{"formula": "gaseous Pd(OH)(dmap)⁺", "case": "doublet, cation of: (1-dimethylamino-2-propoxo)(hydroxo)palladium", "xc": "ωB97X-D3(BJ)", "remark": "the ion is at best metastable", "Hirshfeld charge of the palladium atom [e]": 0.88, "q_Hirshfeld(OH) [e]": -0.22, "Hirshfeld charge on the 1-dimethylamino-2-propoxo ligand [e]": 0.34, "Hirshfeld spin population on the Pd atom": 0.43, "spin population (Hirshfeld) of the hydroxido ligand": 0.21, "Hirshfeld spin population on the 1-dimethylamino-2-propoxo ligand": 0.36}